Computed values

Crystal, Space group, Method, Result
orthorhombic MnSiON, "Pca21, no. 29", r2SCAN+U and HSE06, stiffness coefficient c44 67.3 GPa; stiffness coefficient c55 26.2 GPa; stiffness coefficient c66 21.3 GPa
monoclinic Mg7Al22O40, "Cm, no. 8", r²SCAN, stiffness coefficient c11 374 GPa; stiffness coefficient c12 129 GPa; stiffness coefficient c13 98.0 GPa; stiffness coefficient c22 396 GPa; stiffness coefficient c23 98.3 GPa; stiffness coefficient c33 416 GPa
monoclinic C8H4O4Sn, "C2, no. 5", r2SCAN+rVV10 and r2SCAN, stiffness coefficient c11 61.3 GPa; stiffness coefficient c12 10.6 GPa; stiffness coefficient c13 12.0 GPa; stiffness coefficient c22 20.1 GPa; stiffness coefficient c23 12.4 GPa; stiffness coefficient c33 18.5 GPa
tetragonal CrGeNbO6, "P42nm, no. 102", r2SCAN+U and HSE06, stiffness coefficient c11 305 GPa; stiffness coefficient c12 200 GPa; stiffness coefficient c13 157 GPa; stiffness coefficient c33 493 GPa; stiffness coefficient c44 114 GPa; stiffness coefficient c66 234 GPa
Cs2CoSiO4, Cmc21, r2SCAN+U and HSE06, stiffness coefficient c44 6.7 GPa; stiffness coefficient c55 12.2 GPa; stiffness coefficient c66 12.0 GPa
rhombohedral Zn3ScAlO6, "R3m, no. 160", r²SCAN, stiffness coefficient c11 262 GPa; stiffness coefficient c12 136 GPa; stiffness coefficient c13 121 GPa; stiffness coefficient c33 299 GPa; stiffness coefficient c44 48.3 GPa; stiffness coefficient c14 -3.6 GPa
BaSrMgBi2, Cmc21, r2SCAN+rVV10 and r2SCAN, stiffness coefficient c11 72.1 GPa; stiffness coefficient c12 26.4 GPa; stiffness coefficient c13 20.9 GPa; stiffness coefficient c22 56.6 GPa; stiffness coefficient c23 18.9 GPa; stiffness coefficient c33 33.6 GPa
orthorhombic BaAg2GeS4, "I222, no. 23", r²SCAN, stiffness coefficient c44 16.8 GPa; stiffness coefficient c55 18.6 GPa; stiffness coefficient c66 23.4 GPa
As2Te2O9, Cc, r²SCAN, stiffness coefficient c46 6.1 GPa
tetragonal VBO4, "I-4, no. 82", r²SCAN, stiffness coefficient c16 1.1 GPa
Zn2TeSe, Cm, r2SCAN+rVV10 and r2SCAN, stiffness coefficient c44 33.5 GPa; stiffness coefficient c55 28.4 GPa; stiffness coefficient c66 21.0 GPa; stiffness coefficient c15 3.2 GPa; stiffness coefficient c25 7.8 GPa; stiffness coefficient c35 -11.7 GPa
orthorhombic CaFeOSe, "Cmc21, no. 36", r2SCAN and HSE06, stiffness coefficient c11 116 GPa; stiffness coefficient c12 58.9 GPa; stiffness coefficient c13 32.8 GPa; stiffness coefficient c22 84.0 GPa; stiffness coefficient c23 32.8 GPa; stiffness coefficient c33 143 GPa
tetragonal Cu2FeGeSe4, "I-42m, no. 121", r2SCAN and PBEsol+U, stiffness coefficient c11 91.5 GPa; stiffness coefficient c12 60.9 GPa; stiffness coefficient c13 55.1 GPa; stiffness coefficient c33 89.6 GPa; stiffness coefficient c44 37.1 GPa; stiffness coefficient c66 41.9 GPa
monoclinic Ca4MgNi3Si8O24, "C2, no. 5", r2SCAN+U and HSE06, stiffness coefficient c11 221 GPa; stiffness coefficient c12 85.6 GPa; stiffness coefficient c13 68.6 GPa; stiffness coefficient c22 187 GPa; stiffness coefficient c23 70.1 GPa; stiffness coefficient c33 284 GPa
monoclinic CrTiVSe4, "Cm, no. 8", r2SCAN and PBEsol+U, stiffness coefficient c44 50.4 GPa; stiffness coefficient c55 43.7 GPa; stiffness coefficient c66 47.2 GPa; stiffness coefficient c15 -10.8 GPa; stiffness coefficient c25 3.4 GPa; stiffness coefficient c35 9.1 GPa
Cu2ZnSiTeS3, Cm, r²SCAN, stiffness coefficient c11 139 GPa; stiffness coefficient c12 36.5 GPa; stiffness coefficient c13 61.7 GPa; stiffness coefficient c22 121 GPa; stiffness coefficient c23 63.6 GPa; stiffness coefficient c33 106 GPa
tetragonal Ti2Pt2InSb, "I-42d, no. 122", r²SCAN, stiffness coefficient c11 212 GPa; stiffness coefficient c12 115 GPa; stiffness coefficient c13 115 GPa; stiffness coefficient c33 210 GPa; stiffness coefficient c44 66.8 GPa; stiffness coefficient c66 67.2 GPa
monoclinic Mg2ZnTe3, "Cc, no. 9", r2SCAN+rVV10 and r2SCAN, stiffness coefficient c11 67.9 GPa; stiffness coefficient c12 32.4 GPa; stiffness coefficient c13 27.4 GPa; stiffness coefficient c22 68.0 GPa; stiffness coefficient c23 28.3 GPa; stiffness coefficient c33 71.6 GPa
monoclinic TeSO4, "Cc, no. 9", r²SCAN, stiffness coefficient c44 20.5 GPa; stiffness coefficient c55 17.6 GPa; stiffness coefficient c66 28.2 GPa; stiffness coefficient c15 18.8 GPa; stiffness coefficient c25 -6.1 GPa; stiffness coefficient c35 -1.6 GPa
monoclinic BiSb3Te6, "Cm, no. 8", r2SCAN+rVV10 and r2SCAN, stiffness coefficient c44 30.1 GPa; stiffness coefficient c55 23.1 GPa; stiffness coefficient c66 18.4 GPa; stiffness coefficient c15 -3.4 GPa; stiffness coefficient c25 10.6 GPa; stiffness coefficient c35 -11.5 GPa
monoclinic AgZn3(CO3)4, "C2, no. 5", r2SCAN and HSE06, stiffness coefficient c44 33.9 GPa; stiffness coefficient c55 56.0 GPa; stiffness coefficient c66 49.9 GPa; stiffness coefficient c15 -24.5 GPa; stiffness coefficient c25 -21.9 GPa; stiffness coefficient c35 -30.0 GPa
Sn4Se3S, Pm, r2SCAN+rVV10 and r2SCAN, stiffness coefficient c46 0.0 GPa